[DFT-HSE06] ordered Ba0.5Sr0.5, slab model of the (001) surface, about 10 Å thick, with Ca for the outermost Sr (remark: doubtful: this k-mesh is coarse for a metal): electron work function = 2.44 eV
[AM05] C40 TiSi2, Cd_{Si} center, 16.7% Cd: density of states N(E) averaged over approximately E_F ± 0.4 eV = 0.672 states/eV per atom